First-principles data

When trigonal Zn3SeTe2 (P3m1, No. 156) is calculated with Stillinger-Weber (force field), the minimum optical phonon frequency ω_min at the Γ point (imaginary modes negative) is 54.86 cm-1.